formula & symmetry & system & method & remark & result \\
\hline
MoSi2 & I4/mmm & free-standing 0.78 nm thick (001) film, 6 atomic layers, both faces Si-terminated and cut 1.29 Å above the next Mo layer, with 9.7 Cl atoms/nm² adsorbed in an ordered layer on the top face, 300 K, current along [010] & PBEsol on rescaled r²SCAN geometries & not checked against measurements; the adsorbed atoms are so close that they probably repel and overlap; for the clean film: very sensitive to the Fermi level & ratio to the clean film's ballistic conductance (along the same crystal direction) 1.54 \\
rutile TiO$_2$ & - & H$_{i}$-H$_{i}$, charge 0, spin 1, about C1 symmetry, nucleus: Ti with 6 O at 1.99 to 2.04 Å, 5.46 Å from the atom with the most spin & DFT-HSE06 & hardly checked against measurements for such a metal; much of the isotropic part may be the PAW potential's error; the orbital term is left out, and may be large & principal ⁴⁷Ti hyperfine value (smallest in size) 5.56 MHz; principal ⁴⁷Ti hyperfine value (middle in size) 10.7 MHz; principal ⁴⁷Ti hyperfine value (largest in size) 27.9 MHz; core-polarization part of the isotropic ⁴⁷Ti hyperfine coupling 23.6 MHz \\
tellurantimony (Sb$_2$Te$_3$) & - & B$_{Sb}$ defect, chemical potentials referenced to the elemental phases & r²SCAN+rVV10 with HSE06 band edges & an unsure finite-size correction; not checked against measurements & formation energy with Fermi level in mid gap 1.88 eV; most stable charge with Fermi level in mid gap 0.00 e \\
cubic In$_2$O$_3$ & - & Fe$_{In}$ defect, indium site having 6 oxygen neighbours, mean distance 2.18 Å, excess of spin-up over spin-down worth 3 μB at charge +2 and 4 μB at charge +1, charge +1 relaxed to a metastable form & HISS + one-dimensional multiphonon theory with HSE06 coupling & a lower electronic state was found; the host also self-traps holes; the repulsion is overstated; such values missed their lab check badly, and real capture can be far faster & direct multiphonon capture cross-section at 300 K (hole capture at charge +1) 2.8e-21 cm² \\
InAs:O (F-43m, N_O = 5.6×10²⁰ cm⁻³, 3.12% of As sites) & - & neutral dopants in a periodic supercell, lattice constants fixed at the undoped r2SCAN+rVV10 values, without SOC & LAK on r²SCAN geometries & not checked against measurements; its carriers are neither clearly free nor bound & shift of the valence band edge on doping (aligned at the host's cores) -0.059 eV; spectral weight kept by the valence band edge 92 %; share of the valence band edge on O 0.9 % \\
bixbyite Sc$_2$O$_3$ & - & Cu$_{Sc}$ defect, 8a site, CN = 6 (O), d$_{avg}$ = 2.12 Å & DD-RSH-CAM & this method missed its lab check on levels & emission width at 300 K (electron capture at charge 0) 0.81 eV \\
[1$\bar{1}$00](11$\bar{2}$3) symmetric tilt GB (tilt axis, then GB plane) in hcp Os & - & - & DFT-r2SCAN & - & shortest Os-Os distance 2.48 Å \\
HCl on the bare 4H-SiC(11$\bar{2}$0) surface & - & not dissociated, surface concentration 0.93E14 cm-2 & r²SCAN+rVV10 & this method missed its lab check; at best metastable, as a reacted form is lower in r2SCAN+rVV10 & adsorption energy (negative if bound) -0.51 eV \\
the gas-phase dissociation OSiMe3⁻ → Si(O)Me2⁻ + CH3 & - & parent molecule: trimethylsiloxyl radical & ωB97M-V//ωB97X-D3(BJ) & not checked against measurements & dissociation energy at 0 K 3.76 eV \\
pristine W(110) & - & bis(acetylacetonato)dicarbonylruthenium adsorbed, 1.48 nm² slab cell, gas phase at 10 Pa & transition-state theory on r²SCAN+rVV10 & crowded by its periodic images; the adsorbed molecule has a nearly broken bond & log10 of the equilibrium fractional coverage by the intact molecule, ignoring reactions (250 °C) 0.0 \\
[Zn(NH$_2$OH)$_2$(H$_2$O)$_4$]2+ cation in aqueous media & - & octahedral, singlet, ligand bound by 1 O on N and 1 amine N, protonated at O on N and amine N; ligand, in any protonation state: hydroxylamine & B3LYP-D4/C-PCM with no outer waters & a structure keeps a stray imaginary mode & highest harmonic wavenumber 3825 cm-1 \\
dissociation of adsorbed N$_2$H$_4$ into adsorbed NH$_2$NH and H on Cu(111) & - & - & RPBE//rev-vdW-DF2 & not checked against measurements & reaction energy (each species adsorbed separately) 0.42 eV \\
cyclo[C(CH$_2$CH$_3$)CH$_2$CH$_2$CH$_2$CHCH]_ads → cyclo[C(CH$_2$CH$_3$)CH$_2$CH$_2$CHCHCH]_ads + H_ads at the molybdenum (110) surface & - & - & harmonic transition-state theory on r²SCAN+rVV10//rev-vdW-DF2 & the same calculation in rev-vdW-DF2 missed its lab check on barriers & log10 of the forward rate constant in s⁻¹ (200 °C) 11.5; log10 of the forward rate constant in s⁻¹ (300 °C) 11.9; log10 of the forward rate constant in s⁻¹ (400 °C) 12.2; log10 of the backward rate constant in s⁻¹ (300 °C, per site at unit coverages) 4.4 \\
GaAs & - & V$_{As}$-V$_{Ga}$, charge 0, atom: As with 3 Ga at 2.41 to 2.44 Å, 2.2 Å from the defect & r²SCAN ΔSCF & such values missed their lab check; one k-point can split like atoms by about 0.3 eV & core-level As 3d binding-energy shift (relative to the perfect crystal) -0.76 eV; initial-state part of the As 3d shift (relative to the perfect crystal) -0.74 eV; final-state (screening) part of the As 3d shift (relative to the perfect crystal) -0.02 eV \\
initially bare diamond(100), with symmetric dimers (2×1), after adsorbing 23.7 O per nm² & - & 1.01 nm² cell & r²SCAN+rVV10 & a rebuilt layer, which a real surface needn't reach; r2SCAN+rVV10's magnetism here may be an artefact; this method missed its lab check on level shifts & highest occupied level of the slab (relative to vacuum) -9.29 eV; lowest unoccupied level of the slab (relative to vacuum) -6.40 eV \\
gaseous Si(allyl)(OMe)3 & - & name: (allyl)trimethoxysilane & ωB97X-D3(BJ) & - & zero-point energy 5.463 eV \\
amorphous Al$_2$O$_3$ with an amorphous HfO$_2$ overlayer & - & Hf atom (bonded to 6 O at 1.98 to 2.22 Å; 2.3 Å from the defect's centre; 3.7 Å into the amorphous HfO2 from the interface) at an O vacancy (charge +2; 4.1 Å into the amorphous HfO2 from the interface) in a stack & DFT-HSE06 & one small model of the interface & intrinsic-atomic-orbital (IAO) charge of Hf (ground state) 1.56 e \\
single O atom inserted into amorphous MoN & - & in one simulation cell, at the energetically most favorable site, 2.07, 2.07, 2.15 and 2.22 Å from neighboring Mo atoms & DFT-r2SCAN & a learned potential made the glass & vibrational frequency of O in the fixed host (lowest of three modes) 389 cm⁻¹; vibrational frequency of O in the fixed host (middle of three modes) 489 cm⁻¹; vibrational frequency of O in the fixed host (highest of three modes) 513 cm⁻¹ \\
amorphous In-Ga oxide (In:Ga = 1:2) & - & Ga atom (neighbours O at 1.85, 1.86 and 1.86 Å; H at 1.53 Å; nearest metal Ga at 2.94 Å; 1.53 Å from the defect) at interstitial H (charge -1; as H on metal; nearest metals Ga at 1.5 Å, Ga at 2.1 Å, In at 2.8 Å, Ga at 2.8 Å and In at 2.9 Å) & r²SCAN ΔSCF & not checked against measurements; a learned potential made the glass; usually not the lowest form at this charge; without the cell's charged background, about 0.2 eV higher per unit of positive charge & core-level Ga 2p binding-energy shift (relative to its element's mean in the defect-free film) -0.39 eV \\
a free-standing (001) film of 6 cation layers cut from tetragonal (P42/nmc) Hf0.5Zr0.5O2 & - & indexed on a 3.6 × 3.6 × 5.2 Å cell, Hf and Zr in alternate planes, with 1 HF taken up on each face per 26 Å² cell & r²SCAN+rVV10 & not checked against measurements; the film left that phase as it relaxed, and what it became depends on the search & spacing between cation layers 1 and 2 (counted from the surface, mean of both faces) 2.632 Å; spacing between cation layers 2 and 3 (counted from the surface, mean of both faces) 2.620 Å; spacing between cation layers 3 and 4 (counted from the surface, mean of both faces) 2.630 Å \\
SbCl$_3$ adsorbed on α-cristobalite SiO$_2$(101) with 4.9 × 10¹⁴ single silanols per cm² & - & not dissociated, surface concentration 0.61E14 cm-2 & r²SCAN+rVV10 & this method missed its lab check & adsorption energy (negative if bound) -0.68 eV \\
(0001)-oriented α-Al$_2$O$_3$ with its surface hydroxylated to 15.3 bridging OH per nm² & - & Al atom (bonded to 3 O and Al of the surface) of the adsorbed product of the step O-H* + (O)2AlCl* → (O)3Al* + HCl (earlier: AlCl3 monomer binds at O-H and loses Cl as HCl, then the grafted group loses Cl as HCl to another O-H), surface coverage 0.73 nm⁻² & PBEsol ΔSCF on r²SCAN+rVV10 geometries & its lab check passed, but had no case like this; the product may have lower forms & core-level Al 2p3/2 binding-energy shift (relative to the substrate's own line) -0.05 eV \\
Si dangling bond bonded to two C atoms and one N atom near the interface between nitrided SiO$_2$ and 4H-SiC(11$\bar{2}$0) & - & 0.6 Å into the 4H-SiC from interface 1, total charge 0, reaction: Si-H + H′2 → Si-H′ + HH′ & HISS & one path at one site in one model; an end point may not be fully relaxed; the path dips below its start; the same calculation in HSE06 missed its lab check & forward barrier 2.33 eV; reaction energy (final less initial state) 0.33 eV \\
Ge-substituted Hf$_{0.5}$Zr$_{0.5}$O$_2$ with the tetragonal P42/nmc structure and an Ge cation fraction of 6.25% & - & film constrained in plane to the (111) net of the polar phase, biaxially strained by +3%, own lowest-energy orientation, alloy modeled by one Hf$_{15}$Zr$_{15}$Ge$_2$O$_{64}$ SQS & r²SCAN+rVV10 & the tetragonal cell is distorted, and is tetragonal only on average & density 7.923 g/cm³; effective polar phonon frequency 246 cm-1 \\